Simulation summary

* Ga-Zn-O in the amorphous phase (Ga:Zn at. ratio 2:1), Ga atom (bonded to 4 O; 2.98 Å from the defect) at interstitial H (charge +1; as a hydroxyl; nearest metals Ga at 2.3 Å, Zn at 2.6 Å, Zn at 2.6 Å, Ga at 3.0 Å and Zn at 3.3 Å): DFT (r2SCAN) (remark: such values missed their lab check; a learned potential made the glass) ⁷¹Ga quadrupole coupling C_Q (eQV_zz/h) 13.4 MHz, quadrupole asymmetry parameter η 0.47
* In-Ga-O in the amorphous phase (In:Ga at. ratio 1:5), Ga atom (bonded to 4 O; 3.87 Å from the defect) at interstitial H (charge -1; as H on metal; nearest metals Ga at 1.5 Å, In at 2.5 Å, Ga at 2.8 Å, Ga at 2.9 Å and Ga at 3.2 Å): DFT (r2SCAN) (remark: such values missed their lab check; a learned potential made the glass; usually not the lowest form at this charge) ⁷¹Ga quadrupole coupling C_Q (eQV_zz/h) -24.0 MHz, quadrupole asymmetry parameter η 0.53
* Ga$_{2}$O$_{3}$ with an amorphous structure, Ga atom (bonded to 5 O; 3.82 Å from the defect) at interstitial H (charge -1; as a hydroxyl; nearest metals Ga at 2.4 Å, Ga at 2.4 Å, Ga at 2.9 Å, Ga at 3.3 Å and Ga at 3.4 Å): DFT (r2SCAN) (remark: such values missed their lab check; a learned potential made the glass; metals trap two of the electrons; includes a lasting rearrangement of the glass) ⁷¹Ga quadrupole coupling C_Q (eQV_zz/h) -24.5 MHz, quadrupole asymmetry parameter η 0.76
* Ga-Zn-O in the amorphous phase (Ga:Zn at. ratio 5:1), Ga atom (bonded to 4 O; 3.43 Å from the defect) at an O vacancy holding one H (charge -1; as H on metal; the missing O was bonded to 2 Ga and 1 Zn; nearest metals Ga at 1.6 Å, Ga at 1.6 Å, Zn at 2.3 Å, Ga at 2.9 Å and Ga at 3.1 Å): DFT (r2SCAN) (remark: such values missed their lab check; a learned potential made the glass; metals trap two of the electrons; the sign means little, as η is near 1) ⁷¹Ga quadrupole coupling C_Q (eQV_zz/h) 11.5 MHz, quadrupole asymmetry parameter η 0.93
* In-Ga-O in the amorphous phase (In:Ga at. ratio 1:2), Ga atom (bonded to 4 O at 1.76 to 1.92 Å), defect-free, quenched sample 7: HSE06 on r²SCAN geometries (remark: such values missed their lab check; a learned potential made the glass; the sign means little, as η is near 1) ⁷¹Ga quadrupole coupling C_Q (eQV_zz/h) 19.9 MHz